Computed values

crystal & space group & theory & Raman shift of the strongest line above 50 cm⁻¹ [cm⁻¹] & differential Raman cross-section per unit volume of the most intense peak above 50 cm⁻¹ [10⁻⁹ per cm and steradian] & Raman efficiency summed over all non-longitudinal modes above 50 cm⁻¹ [10⁻⁹ per cm and steradian] & area of the strongest Raman peak normalized to the total area above 50 cm⁻¹ (LO phonons omitted) [%] & maximum phonon frequency ω$_{max}$ at the Gamma point (no NAC) [cm⁻¹] \\
\hline
KSbS$_{2}$ & C2/c, no. 15 & r²SCAN & 330 & 1491.0 & 3911.7 & 38 & 335 \\
SbCl$_{5}$·H$_{2}$O & P1, no. 1 & r2SCAN+D4 & 478 & 1121.5 & 2704.7 & 41 & 3771 \\